DFT results

Calculations on an O vacancy holding one H in amorphous In-Hf oxide (In:Hf = 5:1) (mean over sites) with DD-PBE0 (remark: a learned potential made the glass; not checked against measurements) yield a reaction energy per H atom for vacancy filling by H2 gas (negative if favourable), vacancy charge 0 empty and +1 filled, EF at the conduction band minimum of 0.03 eV and a reaction energy per H atom for vacancy filling by H2 gas (negative if favourable), vacancy charge +2 empty and +1 filled, EF at the conduction band minimum of -0.41 eV.